When the gas-phase ligand exchange Ti(CH3)Cl3 + SiH(CH3)3 → TiH(CH3)Cl2 + SiCl(CH3)3 is calculated with ωB97M-V//ωB97X-D3(BJ) (remark: not checked against measurements), the activation enthalpy at 298 K (from separated reactants, singlet path) is 96.9 kJ/mol. We ran PBEsol ΔSCF on r2SCAN+rVV10 geometries on a surface Al atom (bonded to 9 Al, and to O of the adsorbate; 0.3 Å above the adsorbate-free surface's top heavy atom) beside intact adsorbed iPrOH on bare Al(111) (coverage 0.91 per nm²) (remark: its lab check passed, but had no case like this) and found that its core-level Al 2p3/2 binding energy (from the Fermi level, calibrated to one measured line) is 73.20 eV and its core-level Al 2p3/2 binding-energy shift (relative to the substrate's own line) is 0.56 eV. When the etch step (*N)2(*NH)SiH + HF(g) + H2O(g) → (*N)2(*NH)SiF + H2(g) + H2O(g) (HF replacing H, with H2O as the proton's relay) on (0001) surface of β-Si3N4 terminated by NH2 (6.0 nm⁻²) and NH (6.0 nm⁻²) (in-plane cell area of 1.50 nm²) is calculated with transition-state theory on HSE06-D3(BJ)//r2SCAN+rVV10 with a CCSD(T) cluster correction (remark: r2SCAN+rVV10 missed its lab check on barriers; a higher saddle may lie on the way), the log10 of the rate constant of crossing the barrier in s⁻¹ (from the adsorbed state, 25 °C) is -27.9, the log10 of the rate constant of crossing the barrier in s⁻¹ (from the adsorbed state, 250 °C) is -10.4 and the log10 of the rate constant of crossing the barrier in s⁻¹ (from the adsorbed state, 600 °C) is -1.1. When an O atom (bonded to 1 In and 2 Ga; 2.90 Å from the defect) at an O vacancy (charge 0; the missing O was bonded to 2 Ga and 1 Zn; nearest metals Ga at 1.5 Å, Zn at 1.8 Å, In at 2.5 Å, Ga at 3.0 Å and Zn at 3.2 Å) in a-In–Ga–Zn–O with cation ratio In:Ga:Zn = 2:3:1 is calculated with r2SCAN (remark: not checked against measurements; a learned potential made the glass; with the core hole its sign may differ), the initial-state O 1s binding-energy shift (relative to its element's mean in the defect-free film) is 0.33 eV and the initial-state O 1s binding-energy shift (relative to the same atom without the defect) is -0.46 eV. We ran ωB97X-D3(BJ) on the vapor-phase ligand metathesis of WH(O)F3 with SiH4 giving WH2(O)F2 and SiH3F and found that its W-H distance (new bond in the first product) is 1.69 Å, its W-H Mayer bond order (new bond in the first product) is 0.95, its Hirshfeld charge on the W in the first product is 0.80 e, its Si-F distance (new bond in the second product) is 1.61 Å, its Si-F Mayer bond order (new bond in the second product) is 1.06 and its Hirshfeld charge on the Si in the second product is 0.43 e. When the splitting of surface-bound SiHCl3 into adsorbed SiHCl2 and one chlorine adatom on the silicon-terminated (112) face of tetragonal WSi2 precovered with 6.4 bromine atoms per square nanometer (A = 1.24 nm²) is calculated with r2SCAN+rVV10//rev-vdW-DF2 (remark: the same calculation in rev-vdW-DF2 missed its lab check on clean surfaces' barriers; the surface itself rearranges; the layer rearranges into a higher form than its reference, and a lower one may exist; the layer has a lower arrangement that the search missed; the barrier may be too high, as the path starts above the reactants' lowest state), the reverse activation barrier from the separately adsorbed products is 1.94 eV. We ran HSE06 on r2SCAN geometries on an O atom (bonded to 2 Ga and 1 Zn; 3.73 Å from the defect) at an O vacancy holding two H (charge +2; as one H on metal and a hydroxyl; the missing O was bonded to 2 Ga and 1 Zn; nearest metals Zn at 1.7 Å, Ga at 1.8 Å, Ga at 3.1 Å, Ga at 3.3 Å and Ga at 3.3 Å) in amorphous Ga-Zn-O with Ga:Zn = 2:1 (remark: such values missed their lab check; a learned potential made the glass; includes a lasting rearrangement of the glass) and found that its quadrupole coupling C_Q of ¹⁷O is 5.19 MHz. We ran rev-vdW-DF2 on dissociation of adsorbed CHNH into CNH* and H* on Al-terminated Ni2Al3(10-11) (remark: this method missed its lab check) and found that its activation barrier from the adsorbed reactant is 2.04 eV. We ran r2SCAN on layered hexagonal (held flat) AlN with Ca on 8.33% of the cation sites and Hf on 8.33% of the cation sites (clamped to the wurtzite phase's (0001) plane at -2% biaxial strain, one quasi-random Al40Ca4Hf4N48 cell) (remark: the same calculation in HSE06 missed its lab check) and found that its calculated band gap (counting any defect levels) is 2.52 eV. We ran HSE06 on Si on Hf's site in HfO2 (Pca21) (net spin 0 μB at charge 0 and 1 μB at charge -1, in a metastable form at charge 0) and found that its mass-weighted displacement ΔQ between the charge states (0/-1) is 5.13 amu^½ Å and its largest displacement of an atom between the charge states (0/-1) is 0.46 Å. When Hf on Ta's site in Ta2N (P-31m) (rich limits set by the pure elements or spontaneous vacancies, ignoring other compounds) is calculated with optB86b-vdW on r2SCAN geometries (remark: not checked against measurements), the solution energy (Ta-rich, Hf from bulk Hf) is -0.65 eV and the solution energy (N-rich, Hf from bulk Hf) is -2.20 eV. We ran r2SCAN ΔSCF on r2SCAN+rVV10 geometries on an F atom (in C4HF5; bonded to C; F-C 1.39 Å; one of 3 alike) of reacted hexafluorobutadiene (split into C4HF5 (with H from the slab, on N) and F (with no bond to the surface)) on AlN(0001) slab with a mixed top termination of 75% Al–NH2 and 25% Al–NH3 (at a coverage of 1.00/nm²) (remark: not checked against measurements; the slab has an unscreened polarization field; other products may be lower) and found that its core-level F 1s binding-energy shift (relative to F bonded to C in gaseous C4F6, a mean over 6 such atoms) is -4.25 eV, its initial-state part of the F 1s shift (relative to F bonded to C in gaseous C4F6, a mean over 6 such atoms) is -2.79 eV and its final-state (screening) part of the F 1s shift (relative to F bonded to C in gaseous C4F6, a mean over 6 such atoms) is -1.46 eV. We ran r2SCAN on a Ga atom (bonded to 4 O; 3.85 Å from the defect) at interstitial H (charge -1; as H on metal; nearest metals Zn at 1.7 Å, Ga at 1.8 Å, Zn at 2.6 Å, Ga at 2.7 Å and Zn at 2.7 Å) in amorphous Ga-Zn oxide (Ga:Zn = 1:1) (remark: not checked against measurements; a learned potential made the glass; usually not the lowest form at this charge; without the cell's charged background, about 0.2 eV higher per unit of positive charge; with the core hole its sign may differ) and found that its initial-state Ga 1s binding-energy shift (relative to its element's mean in the defect-free film) is 0.02 eV and its initial-state Ga 1s binding-energy shift (relative to the same atom without the defect) is -0.19 eV. When the aqueous cleavage of the Si-O bond of Si(CH3)F2-OSiH3 (a cluster model of a low-k organosilicate) by H3PO4 (3 further explicit waters, etchant at 1 mol/L, associative path) is calculated with r2SCAN-D4/SMD//B3LYP-D4 (remark: this method missed its lab check; in ωB97M-V/SMD it lies below a neighboring minimum, so is no barrier from that side), the Gibbs energy of the third transition state relative to the separated reactants (Si-O breaks, 25 °C) is 57.7 kJ/mol. When the reaction W-O + HBr → W-Br + H-O of one molecule with one W-O bond in a-WO3 (product state for one 2.02 Å W–O bond chosen for a low-energy transition state, attacked W bonded to 5 O, leaving O bonded to 2 W with a bond angle of 145°) is calculated with r2SCAN+rVV10 (remark: a learned potential made the glass; other bonds change too; its cells are open ones, with large voids; the molecule splits at another bond first; the attacked bond doesn't fully break), the Bader charge of the attacked W is 2.90 e, the Bader charge of the leaving O is -1.25 e, the Bader charge of the molecule's Br is -0.40 e and the Bader charge of the transferred H is 0.68 e. We ran r2SCAN on r2SCAN+rVV10 geometries on an unsupported 6-cation-layer ZrO2 (001) slab cleaved from the monoclinic P21/c phase (2×1 cell, bare, doped with 2 N for O and 1 O vacancy per 54 Å² cell, dopants in the outermost cation layer) (remark: the same calculation in r2SCAN+rVV10 missed its lab check; the doped film is only metastable with the dopants in the middle) and found that its segregation energy from the film's middle (negative if favorable) is -0.521 eV per N.